Simulation summary

| crystal | space group | functional | result |
|---|---|---|---|
| La3BiO6 | R-3 | r²SCAN | mean voltage with Li down to 1.5 V 1.81 V; capacity for Li down to 1.5 V 111 mAh/g; change of volume with Li down to 1.5 V 8 %; share of the capacity that fully reducing Bi could supply 100 % |
| Mg3FeO4 | I4/mcm | r2SCAN+U | mean voltage with Li down to 1.5 V 1.71 V; capacity for Li down to 1.5 V 174 mAh/g; change of volume with Li down to 1.5 V 15 %; share of the capacity that fully reducing Fe could supply 100 % |
| KCuO2 | Cmcm | r²SCAN | mean voltage with Li down to 1.5 V 2.13 V; capacity for Li down to 1.5 V 531 mAh/g; change of volume with Li down to 1.5 V 15 %; share of the capacity that fully reducing Cu could supply 100 % |
| inverse spinel Mg2SnO4 | Imma | r²SCAN | mean voltage with Li down to 1.5 V 1.92 V; capacity for Li down to 1.5 V 154 mAh/g; change of volume with Li down to 1.5 V 9 %; share of the capacity that fully reducing Sn could supply 100 % |